DFT results

chromium-doped GaN, hexagonal BN-like polymorph with planarity enforced, 8.33% cation-site doping, stress-free, Ga₄₄Cr₄N₄₈ SQS supercell, one configuration | HSE06 on r2SCAN+rVV10 geometries (remark: not checked against measurements) | energy relative to the wurtzite phase 403.4 meV per formula unit
wurtzite aluminum nitride, titanium at the aluminum position next to lithium at the aluminum position, charge 0, spin 1/2, about Cs symmetry, nucleus: Ti with 4 N at 1.84 to 1.93 Å, part of the defect, 4.97 Å from the atom with the most spin | HSE06 (remark: not checked against measurements) | quadrupole coupling eQVzz/h of ⁴⁷Ti -12.8 MHz | field-gradient asymmetry η 0.11
La-substituted polar orthorhombic HfO₂ with La on 6.25% of cation sites and 1.56% of the O sites vacant to compensate it, epitaxially strained to the (001) plane of the polar phase at +2% biaxial strain, in its own lowest-energy orientation, single Hf₃₀La₂O₆₃ SQS | HSE06 on r2SCAN+rVV10 geometries (remark: not checked against measurements) | highest filled level relative to the polar Pca21 film's (aligned at the anions) -0.01 eV | lowest empty level relative to the polar Pca21 film's (aligned at the anions) 0.08 eV
reactant complex of the gas-phase abstraction Rh(EtCp)(cod) + H → Rh(cyclo[CH2CH2CHCHCH2CHCHCH])(EtCp) + H2, doublet; cod: 1,5-cyclooctadiene | PBE0-D3(BJ)//ωB97X-D3(BJ) (remark: not checked against measurements) | enthalpy at 298 K relative to the separated reactants -1.0 kJ/mol
amorphous In-Zn-O with In:Zn = 1:2, O atom (bonded to 1 In and 3 Zn; 2.75 Å from the defect) at an O vacancy holding one H (charge -1; as H on metal; the missing O was bonded to 1 In and 3 Zn; nearest metals Zn at 1.9 Å, Zn at 2.1 Å, In at 2.3 Å, Zn at 2.4 Å and Zn at 2.8 Å) | r2SCAN (remark: such values missed their lab check; a learned potential made the glass; it may ionize in a larger cell; metals trap two of the electrons, and in HSE06 such forms are almost never as stable as charge +1) | quadrupole coupling C_Q of ¹⁷O 1.82 MHz | field-gradient asymmetry η 0.53
hydroxylated α-cristobalite SiO₂(101) (single silanols, 4.9 OH/nm²), reaction O-Al(NMe2)2* + H2O → O-Al(NMe2)(OH)* + HNMe2 (co-reactant's ligand exchange; following O-H* + Al(NMe2)3 → O-Al(NMe2)2* + HNMe2; the grafted Al is bonded to one O and one OH of the surface), slab area 1.63 nm² per cell | r2SCAN+rVV10 | lower bound on the transition state's imaginary frequency 275 cm-1
adsorbed Si₃H₈ on the silicon-terminated (111) surface of C54-phase TiSi₂ already bearing 5.9 iodine adatoms per square nanometer, cell cross-section 1.36 nm^2 | rev-vdW-DF2 (remark: this method missed its lab check on clean surfaces; it may split as it lands; an adsorbed state may be short-lived; the layer has a lower arrangement that the search missed; it binds differently on the clean surface) | change in adsorption energy from the clean surface (positive if weaker) 0.30 eV
bare θ-TaN(0001), ending in Ta, surface Ta atom (bonded to H and 3 N; level with the adsorbate-free surface's top heavy atom; one of 3 alike) beside reacted iPrOH (split into C3H7O (on Ta) and H (on Ta)), coverage 1.12 × 10¹⁴ cm⁻² | PBEsol ΔSCF on r2SCAN+rVV10 geometries (remark: its lab check passed, but had no case like this; the surface is metastable, as it has a lower form; other products may be lower) | core-level Ta 4f7/2 binding-energy shift (relative to the substrate's own line) -0.66 eV